DFT results

A (100)-oriented surface of HfSiO4 (hafnium(IV) silicate) (Pmn21) (8.9 Å thick film) was studied in DFT-PBE, where its electron affinity equals 2.58 eV.
Within HSE06@PBE, the zinc-blende tin monocarbide(110) surface (F-43m) (slab thickness 9.0 Å, H-passivated) is found to have an electron affinity of 2.42 eV.
Within HSE06@PBE, the tetragonal rutile tin(IV) oxide(100) surface (12.1 Å thick film) is found to have an electron affinity of 6.61 eV. In the lab, SnO2 (P42/mnm) shows an electron affinity of 4.8 eV.
Within hybrid DFT (HSE06), the CuTe2I(110) surface (P21/c) (8.0 Å thick film) (remark: doubtful: the step to a band edge, which was taken from another method's bands, may not hold here) is found to have an electron affinity of 5.25 eV.
Within DFT-PBEsol, the ordered PbS0.5Se0.5(11-20) surface (P3m1) (7.6 Å thick film) is found to have an electron affinity of 3.09 eV.
the Ga2AlSbAs2(11-20) surface (P3m1) (4.1 Å thick film) was studied in DFT (r2SCAN), where its electron affinity equals 3.64 eV.
Within DFT-PBEsol, the ordered AlP0.2As0.6Sb0.2(11-20) surface (R3m) (4.0 Å thick film) is found to have an electron affinity of 3.80 eV.
Within DFT-PBEsol, the ferroelectric orthorhombic hafnium(IV) oxide(100) surface (7.8 Å thick film) is found to have an electron affinity of 3.18 eV. When HfO2 (phase not stated) is measured, the electron affinity is 2.7 eV.
A slab model of the (11-20) surface of CdSiP2 (cadmium silicon diphosphide) (ca. 8 Å thick, in the ordered crystal's own setting, outermost P sites occupied by Sb) was studied in DFT-PBE, where its electron affinity equals 4.36 eV.
Within rSCAN, the rock-salt sodium fluoride(001) surface (11.7 Å thick film) is found to have an electron affinity of 0.76 eV.
Within PBE+D3(BJ), the AgCuIn2S4(100) surface (I-4) (8.4 Å thick film) is found to have an electron affinity of 4.15 eV.
Within DFT-PBE, a two-dimensional structure of In2SbI (remark: doubtful) is found to have an electron affinity of 3.91 eV.
Within r2SCAN+rVV10, a two-dimensional structure of ordered InTe0.5Se0.5 (R3m) (3-layer-thick film) (remark: doubtful) is found to have an electron affinity of 4.68 eV.
Within revPBE, the ordered SnSe0.5Te0.5(11-20) surface (R-3m) (8.7 Å thick film) is found to have an electron affinity of 3.77 eV.
A two-dimensional structure of Bi2OSe2 was studied in PW91, where its electron affinity equals 4.36 eV.
the chalcopyrite CuTlSe2(110) surface (6.2 Å thick film) was studied in DFT-PBEsol, where its electron affinity equals 4.76 eV.
Within HSEsol, the Pb3S2Se(010) surface (Immm) (12.0 Å thick film) is found to have an electron affinity of 3.30 eV.
The (10-10) surface of wurtzite AlP (P63mc) (6.7 Å film) was studied in MS2, where its electron affinity equals 3.79 eV.
Within PW91, the (110) surface of anatase-type ZrO2 (I41/amd) (7.1 Å film) is found to have an electron affinity of 2.73 eV. When ZrO2 (phase not stated) is measured, the electron affinity is 2.07 eV.
Within PBEsol+D3, the (11-20) surface of InGaAlAs3 (P3m1) (4.1 Å film) is found to have an electron affinity of 3.71 eV.
Within SCAN, the ordered Hg0.5Cd0.5Se0.5Te0.5(11-20) surface (R3m) (9.1 Å thick film) is found to have an electron affinity of 4.39 eV.
Within DFT-PBEsol, a (11-20) film of Al4C2Si (about 7 Å thick (on the ordered crystal's own axes), with Sn for the outermost Si) is found to have an electron affinity of 4.08 eV.
Within HSE06@PBE, the ottemannite ditin trisulfide(010) surface (5.7 Å thick film) is found to have an electron affinity of 4.01 eV. As measured, Sn2S3 (Pnma) has an electron affinity of 3.56 eV (single crystal, 300 K, XPS and IPES).
Within revTPSS, a sheet of BiSc3Se2Te2S2 (remark: doubtful) is found to have an electron affinity of 4.99 eV.